We ran B1WC on MgCdZnO₃ in P3m1 (biaxially strained by -1% in the (0001) plane) and found that its calculated lowest direct band-gap energy E_dir is 1.809 eV. When BaLaAgS3 in Cmcm (-1.5% uniaxial strain along [001]) is calculated with hybrid DFT (HSE06), the calculated lowest direct band-gap energy E_dir is 2.945 eV, the energy relative to the unstrained structure is 1.381 meV per atom and the uniaxial stress (+ tensile, − compressive) is -1.131 GPa. We ran GW (G₀W₀@PBEsol) on zinc-blende CdSe in F-43m and found that its calculated lowest direct band-gap energy E_dir is 1.208 eV. Experimentally, it has a band gap of 1.7 eV (sphalerite, 300 K, direct). When zinc-blende SiGe in F-43m is calculated with TPSSh, the calculated lowest direct band-gap energy E_dir is 2.730 eV.